Task: estimate the HSE06 result for the (O$_{N}$ + O$_{N}$) complex in hexagonal BN (charge state 0, C1 symmetry, experimental lattice parameters).
Answer: avg. O–B separation (2 B neighbours, O of the defect more distant from its closest B) 1.378 Å and ⟨d(O–B)⟩ (2 neighbors, defect O with the smaller minimum O–B distance) 1.379 Å